Q: What does r2SCAN meta-GGA give for a rhenium-on-tantalum substitution (ReTa) in a-O0.7143Ta0.2857 (site-averaged, E_F at VBM, referenced to hcp Re and bcc Ta) (remark: the same calculation in HSE06 failed its lab check; a learned potential made the glass)?
A: The E_form for charge state +2 is 1.64 eV, the E_form for charge state +1 is 3.49 eV, the E_form for charge state 0 is 5.78 eV, the E_form for charge state -1 is 8.73 eV and the E_form for charge state -2 is 12.26 eV.

Q: What does r2SCAN+rVV10 give for a-H-Si-N (30 at.% Si and 20 at.% N, balance H, ρ = 1.970 g/cm³) (remark: a learned potential made the glass; this method failed its lab check; its conductivities tend to be low)?
A: The thermal conductivity (Allen-Feldman, 300 K) is 0.593 W/(m K) and the thermal diffusivity a (T = 300 K) is 0.316 mm²/s.

Q: What does r2SCAN+rVV10 give for amorphous Ge30S50Se20 (remark: a learned potential made the glass; this method failed its lab check; its conductivities tend to be low)?
A: The κ_AF at 600 K is 0.184 W/(m K).

Q: What does r2SCAN meta-GGA give for amorphous Ni0.8Al0.2 alloy (remark: a learned potential made the glass; some cells are partly ordered)?
A: The mass density (ρ) is 7.77 g/cm³.